DFT results

Ba2SeTe in P4/mmm
functional: PBEsol
remark: without LO-TO splitting
highest-frequency Γ mode without LO–TO splitting: 123 cm⁻¹

Ni3AuIn8 in Pm-3m
functional: PBEsol
formation enthalpy: -0.17 eV per atom